Calculated properties

| formula | space group | system | theory | ΔE vs. the undeformed cell [meV per atom] | tension-positive uniaxial stress [GPa] |
|---|---|---|---|---|---|
| ordered Sn0.5Ge0.5Se0.5Te0.5 | P21/m, no. 11 | +2% uniaxial strain parallel to [010] | rVV10 | 1.410 | 0.759 |